Calculated properties

## SiCl3 on the Ni-terminated (100) surface of δ-Ni2Si (axes b < a < c) bearing 13.4 Si atoms per nm², surface cell area 1.05 nm²
rev-vdW-DF2 results
remark: the surface itself rearranges
minimum Si-Si bond length between adsorbate and surface: 2.35 angstrom
length of the longest Cl-Si bond within the adsorbed species: 2.08 angstrom

## SiH3 on Si-terminated Mo3Si(110) with 17.7 O atoms per nm² preadsorbed, surface cell area 1.35 nm²
rev-vdW-DF2 results
remark: the surface itself rearranges; the layer rearranges into a lower form than its reference; the layer has a lower arrangement that the search missed; may include a further rebuilding of the surface
minimum Si-Si bond length between adsorbate and surface: 2.33 angstrom
internal Si-H bond length of the adsorbate: 1.49 angstrom

## atomic Si adsorbed on Si-terminated NbSi2(10-12) precovered with 9.8 C per nm², 1.53 nm² cell
rev-vdW-DF2 results
remark: the surface itself rearranges; the layer rearranges into a lower form than its reference; an adsorbed state may be short-lived; the layer has a lower arrangement that the search missed; the search may have missed a lower arrangement of the layer; may include a further rebuilding of the surface; the layer is metastable
minimum Si-Si bond length between adsorbate and surface: 2.34 angstrom
minimum bond length from adsorbed-species silicon to surface niobium: 2.92 angstrom